DFT results

(101)-oriented α-cristobalite SiO2 with a single-silanol surface concentration of 4.9 × 10¹⁴ cm⁻², O atom (in C5H14OSbSiTe; bonded to C and Sb; accepting an H bond from O) of the adsorbed product of the step O-Sb(OEt)2* + Te(SiMe3)2 → O-Sb(OEt)(Te(SiMe3))* + SiMe3(OEt) (earlier: Sb(OEt)3 binds at O-H and loses OEt as EtOH), adsorbed at an areal density of 0.61/nm²
functional: r2SCAN+rVV10
remark: the product may have lower forms
oxygen–carbon bond length: 1.44 Å
oxygen–antimony bond length: 1.98 Å
acceptor···H separation in the H bond accepted from O–H: 1.65 Å
height z (z = 0 at the top heavy atom of the adsorbate-free surface): 1.4 Å

reaction AlH(CH3)2* → AlH(CH3)* + CH3* on Al-terminated RuAl(100) precovered with 3.1 (Cp) per nm², cell cross-section 1.61 nm^2
functional: harmonic transition-state theory on RPBE//rev-vdW-DF2
remark: any barrier to entering the layer is left out; no saddle, and the path may rise further
log10 of the reactive uptake coefficient at 300 °C, excluding site blocking by the layer: -15.6

amorphous TaN with one added Mg atom, largest-void insertion with ionic relaxation, mean of the per-site values
functional: PBEsol on r2SCAN geometries
remark: not checked against measurements; a learned potential made the glass; an estimate, as the glass settled further at some sites
solution energy relative to bulk Mg: 0.13 eV

Al7BN8 [Cm], interstitial Ni, an ordered alloy
functional: DD-RSH-CAM
remark: a lower state may be missing; this method missed its lab check on levels
FWHM at room temperature of the luminescence from hole capture by a centre of charge 0: 0.66 eV